Calculated properties

TlLaIn2Cl6 (R3, No. 146) by hybrid DFT (HSE06) => computed bandgap 4.1 eV
InAl8 (I4/mmm, No. 139) by vdW-DF2 => near-Fermi-level density of states (DOS, window half-width ≈ 0.2 eV) 0.423 states/eV per atom
RuNiCuAl2 (I4mm) by DFT-PBEsol (remark: without LO-TO splitting) => highest optical phonon frequency at Γ 333 1/cm
Ca2CdAsBi (110) surface (Cmc21, No. 36), film thickness 8.6 Å by DFT (r2SCAN) => surface energy per unit area 0.8 J/m²
Pt2AgB (100) surface (P21/m, No. 11), film thickness 11.2 Å by AM05 => workfunction 5.0 eV
Rh7In3 (C2/m), (100) surface, 13.7 Å film by r²SCAN+D3(BJ)+SOC (remark: doubtful: it includes the strain energy of another functional's geometry) => surface energy per unit area 2.0 J/m²
Nb5WMn4 (P4/mmm), (110) surface, 6.5 Å film by r²SCAN+rVV10 (remark: doubtful: it includes the strain energy of another functional's geometry) => surface energy per unit area 2.5 J/m²
L12 PdCu3 (Pm-3m), Ir substituting for Cu, 1 in 24 by DFT-PBEsol => substitution energy E_sub 1.0 eV
HfWSi (100) surface (Pnma, No. 62), film thickness 10.3 Å by DFT (r2SCAN) => near-Fermi-level density of states (DOS, window half-width ≈ 0.2 eV) 0.551 states/eV per atom
Hf2Zr3C5 (C2/m) by HISS => computed bandgap 0.0 eV
Ca3AlO (Pm-3m, No. 221) by WC (remark: doubtful: it includes the strain energy of another functional's geometry) => formation energy from the elements -1.3 eV per atom
Hf3Fe2Ni (P4/mmm, No. 123), Co(Ni), on 1 of 4 sublattice sites by r²SCAN+rVV10 => substitution energy E_sub 0.2 eV
BeGeN2 (Pna21), (010) surface, 14.8 Å film by r²SCAN+rVV10 => surface energy per unit area 2.4 J/m²
TiAu4 (C2/m), Li substituting for Au, 1 in 24 by DFT-PBEsol => substitution energy E_sub -0.5 eV
Ag3Cu7 (101) surface (P4/mmm, No. 123), film thickness 11.2 Å by DFT (r2SCAN) => surface energy per unit area 1.5 J/m²
arsenic triselenide (As2Se3) (C2/m, No. 12), W(As) (3-fold site), on 1 of 12 sublattice sites by DFT (LDA) (remark: doubtful: it includes the strain energy of another functional's geometry) => substitution energy E_sub 1.7 eV
RbBeF3 (001) surface (P212121, No. 19), film thickness 18.8 Å by DFT-PBEsol => surface energy per unit area 0.1 J/m²
BaMnZnSe3 (Cmcm, No. 63) by r²SCAN50 (remark: not the ground state) => computed largest Eg near the Fermi energy 4.663 eV, computed energy gap between occupied and unoccupied states 4.663 eV, maximum atom-resolved spin moment 4.648 μ_B
L21 NbRu2Al, Bi(Nb), Bi doping level: 25% by PBEsol+DMFT => max. long-lived d moment (PM state) 0.047 μ_B, max. d-shell μ_inst 1.645 μ_B
Sc2Ni2In, film with its surfaces parallel to the (100) planes, roughly 7 angstroms thick, using the ordered phase's crystallographic axes, outermost nickel atoms replaced by copper by DFT-PBEsol => workfunction 3.6 eV
MgRh2Si (Fm-3m), neutral Mg vacancy, 32-atom cell by DFT (r2SCAN) => average nearest-neighbor outward relaxation at the defect site -0.051 Å, greatest distance moved by any host atom 0.053 Å
MgPb3S4 (R-3m) by DFT-PBEsol => c33 99.52 GPa, c44 46.60 GPa, Poisson's ratio (Hill) 0.286, speed of sound (longitudinal, polycrystalline) 3.956 km/s, transverse sound velocity vt of the polycrystalline aggregate 2.165 km/s, θD^el 250.5 K
ZrBr2Cl (Amm2), neutral Br vacancy (site 2 of 3), 32-atom cell by r²SCAN+D3(BJ) => average nearest-neighbor outward relaxation at the defect site 0.257 Å, greatest distance moved by any host atom 0.259 Å
Cs2IBr3 (Cm) by DFT (r2SCAN) (remark: doubtful) => hole effective mass (harmonic mean over directions) 1.250 m₀
Ti4Nb3 (P21/m), neutral Ti vacancy (site 1 of 4), 28-atom cell, Nb-rich by DFT-PBEsol => formation enthalpy 1.9 eV
CrIr3 (Pmmn), (100) surface, 8.5 Å film by DFT (r2SCAN) => computed bandgap 0.0 eV
MgV2Se4 (010) surface (C2/m, No. 12), film thickness 8.5 Å by DFT (LDA) => near-Fermi-level density of states (DOS, window half-width ≈ 0.2 eV) 0.586 states/eV per atom
Sc2Pd5Al (Pbam, No. 55), Cd(Pd) (next to 2 Al, 7 Pd and 4 Sc), on 1 of 20 sublattice sites by DFT (LDA) (remark: doubtful: it includes the strain energy of another functional's geometry) => substitution energy E_sub 1.9 eV
MnCo2Se6 (C2/m, No. 12), two-dimensional crystal, 2-layer by rVV10 => workfunction 5.5 eV
Mg2Rh2Al (P4/mbm, No. 127), neutral V(Mg), vs. pure elements, 40 atoms/cell by PET-OMAD-S (machine-learned potential) => formation enthalpy 2.6 eV
Rh2AsSb (P21/c), (001) surface, 8.7 Å film by DFT (r2SCAN) => workfunction 4.7 eV
Ti2Mo2Ru (I4/mmm, No. 139), Mg(Ti), on 1 of 10 sublattice sites by DFT-PBEsol => substitution energy E_sub 1.9 eV